DFT results

Task: estimate the r2SCAN result for ordered Na$_{0.75}$Li$_{0.25}$H$_3$Si$_2$O$_6$ (space group P1, #1) (remark: doubtful: a label or description may not fit the structure that was computed).
Answer: mean Li–neighbor distance (5 nearest neighbors) 2.158 Å